DFT results

At the r2SCAN level, Cu3FeTa4 (space group Pmmm) (remark: doubtful: it includes the strain energy of another functional's geometry) shows a formation energy of 0.2 eV/atom.
According to PBEsol+DMFT, LuNiF5 (space group C2/c) has a largest lasting moment of a d shell in the paramagnet of 1.929 μB and a largest instantaneous moment of a d shell of 1.947 μB.
According to r2SCAN, GaInMgSSe2Te (space group P1) (remark: doubtful) has a hole mass (harmonic mean over directions) of 0.378 m_e.
At the r2SCAN level, Hf6PtSn (space group P-3) (biaxial ε∥ = +1.5%, (0001) plane) shows a lattice constant a of 7.835 Å, a lattice constant c of 9.381 Å, a density of 13.83 g/cm³, a mean distance to the nearest neighbour of 2.807 Å, a shortest distance from Hf to its first shell of neighbours of 2.729 Å and a longest distance from Hf to its first shell of neighbours of 3.523 Å.
According to HSE06, CoRu2 (space group Cmcm) has a density of states within about 0.2 eV of the Fermi level of 0.753 states/eV per atom.
According to PBEsol, Ag2AlGaO4 (space group R-3m) has a shear modulus (Hill average) of 56.02 GPa, a Young's modulus (Hill average) of 150.8 GPa, an elastic constant C11 of 270.7 GPa, an elastic constant C12 of 88.90 GPa and an elastic constant C13 of 80.04 GPa.
At the r2SCAN level, Li2Sn3PbTe6 (space group C2/m) shows a density of states within about 0.4 eV of the Fermi level of 0.362 states/eV per atom.
At the r2SCAN level, Cd2MgO4Sn (space group Imm2) shows a longest distance from Mg to its first shell of neighbours of 2.006 Å.